First-principles data

1. cubic Pd3In in Pm-3m, Be_In, 1 out of 8: PET-OMAD-S (machine-learned potential) substitutional energy 1.38 eV
2. orthorhombic NbSiC2(100) surface in Pmn2_1, thickness t = 9.5 Å: r²SCAN+D3(BJ)-ATM work function Φ 4.20 eV
3. rhombohedral Ni6ZnGa8 in R-3, Ga_i⁰, supercell of 30 atoms: DFT-LDA density of electronic states g(E) within roughly 0.4 eV on either side of the Fermi level 0.286 states/eV per atom
4. tetragonal Mn2FeCo(100) surface in I-4m2, thickness t = 3.5 Å: r2SCAN meta-GGA net magnetic moment μ 3.23 μB per atom
5. monoclinic K2BF6(010) surface in Cm, thickness t = 10.4 Å: GGA-PBEsol (remark: doubtful: the gap is so narrow that the bands may be crossed or inverted) calculated VBM–CBM gap 0.04 eV
6. inverse perovskite Rb3AuO, Ag_Au, 1 out of 7: r²SCAN+D3(BJ)-ATM (remark: doubtful: it includes the strain energy of another functional's geometry) substitutional energy 0.89 eV
7. hexagonal LaRh6Si4 in P-6m2: TM density of electronic states g(E) within roughly 0.4 eV on either side of the Fermi level 0.369 states/eV per atom
8. orthorhombic Pd in Cmcm: mBEEF density of electronic states g(E) within roughly 0.4 eV on either side of the Fermi level 1.751 states/eV per atom
9. hexagonal La3Rh2PtSn3(10-10) surface in P-62m, thickness t = 19.4 Å: vdW-DF2 (remark: doubtful: it includes the strain energy of another functional's geometry) surface energy γ 0.81 J/m2
10. cubic Mg7Au in Fm-3m: HSE06 hybrid DFT (remark: doubtful) density of electronic states g(E) within roughly 0.4 eV on either side of the Fermi level 0.442 states/eV per atom
11. monoclinic ZrSnS3Se in C2/m, Pb_Sn (next to 4 S and 2 Se), 1 out of 4: GGA-PBEsol substitutional energy 1.03 eV
12. rhombohedral Si6C in R3m, Si_C⁰ (site 1 of 2), 42-atom cell, Si-rich growth conditions: r2SCAN meta-GGA E_f -0.18 eV
13. Ga4Se3Te3 in Cm: r2SCAN meta-GGA calculated widest gap in the density of states around EF 1.106 eV, calculated E_LUMO − E_HOMO 1.106 eV
14. trigonal ordered Mg0.25Cd0.25Zn0.5Te(11-20) surface in P3m1, thickness t = 6.6 Å: HISS CBM depth below vacuum 3.08 eV
15. ZnInSn in F-43m, Ga substituting for Zn, 1 in 8: r²SCAN+SOC density of electronic states g(E) within roughly 0.4 eV on either side of the Fermi level 0.428 states/eV per atom
16. chalcopyrite MgGeP2, W_Mg, 12.5% W-doped: revPBE0 (remark: doubtful) calculated widest gap in the density of states around EF 1.486 eV; vs expt.: undoped MgGeP2 (sphalerite, F-43m): band gap 2.0 eV
17. CaYPt2 in Fm-3m, Al substituting for Pt, 1 in 16: HSE06 hybrid DFT density of electronic states g(E) within roughly 0.4 eV on either side of the Fermi level 0.414 states/eV per atom
18. rhombohedral Sb4SiSe2S6 in R3m: GGA-PBEsol ΔHf -0.32 eV per atom
19. tetragonal CaAu6Si2 in P4/mmm, Cu_Au (14-fold site), 1 out of 24: r2SCAN meta-GGA density of electronic states g(E) within roughly 0.4 eV on either side of the Fermi level 0.282 states/eV per atom
20. tetragonal HfTiSi(100) surface in P4/nmm, thickness t = 11.2 Å: HSEsol+SOC density of electronic states g(E) within roughly 0.2 eV on either side of the Fermi level 0.791 states/eV per atom
21. cubic Cu3N, Mn_Cu, 1 out of 24: PBEsol+SOC (remark: doubtful: the moment doesn't fit the electron count, so bands are partly filled on this k-mesh) total magnetization of the cell 4.491 μB, maximum local spin moment 3.641 μB, largest orbital moment magnitude on any atom 0.002 μB
22. Mo3Se3I in R-3: GFN1-xTB (tight binding) density of electronic states g(E) within roughly 0.4 eV on either side of the Fermi level 1.063 states/eV per atom
23. orthorhombic La2Lu4IrTe2 in Amm2: HSE06 hybrid DFT density of electronic states g(E) within roughly 0.4 eV on either side of the Fermi level 0.632 states/eV per atom, maximum zone-centre phonon frequency ω_max of the modelled cell 144.2 cm⁻¹
24. Au5Ag2 in C2/c: TM density of electronic states g(E) within roughly 0.4 eV on either side of the Fermi level 0.280 states/eV per atom